formula & space group & method & ΔE(VB1–VB2) [eV] \\
\hline
monoclinic Ga3NO3 & Pm & r²SCAN & 0.32 \\
Al2Se2S & Imm2 & r2SCAN+rVV10 & 0.68 \\
monoclinic Bi2InO6Y & P2_1/c & r²SCAN & 0.00 \\
monoclinic F7HoPt & P2_1/c & r²SCAN & 0.00 \\
Pb5Ga3F19 & I4cm & r²SCAN & 0.12 \\
trigonal BaF6SrZn & P-31c & r²SCAN & 0.00 \\
hexagonal Ca5HP3 & P6_3/mcm & r²SCAN & 1.39 \\
triclinic C11H13ClN2O & P-1 & r2SCAN+rVV10 & 0.12 \\
glaserite-type K3O8ScV2 & - & r²SCAN & 0.00 \\
calcio-olivine (Ca2O4Si) & - & r²SCAN & 0.00 \\
monoclinic C11H17NO5 & P2_1 & r2SCAN+rVV10 & 0.00 \\
monoclinic C6H8N4S & C2/c & r2SCAN+rVV10 & 0.00 \\
InF3 & Im-3 & r²SCAN & 0.00 \\
cubic O8Ti3Zn2 & - & r²SCAN & 0.00 \\
orthorhombic Ba3Bi2SSr & Immm & r2SCAN+rVV10 & 0.00 \\
monoclinic Al2MgO6Te & C2/c & r²SCAN & 0.00 \\
Cu2Ga2Se3S & C2 & r²SCAN & 0.07 \\
triclinic C11H12ClF3N2O2RuS & P-1 & r2SCAN+rVV10 & 0.00 \\
(N2H5)(BF4) & C2/c & r2SCAN+rVV10 & 0.00 \\
trigonal O8Rb3Te2Tl & P-3m1 & r²SCAN & 0.81 \\
CuScSeS & C2/m & r²SCAN & 0.04 \\
rhombohedral CaHfN2 & R-3m & r²SCAN & 0.00 \\
monoclinic Cl3GeTl & P2_1/m & r2SCAN+rVV10 & 0.00 \\
monoclinic AgC4K3N4S4 & P2_1/c & r²SCAN & 0.00 \\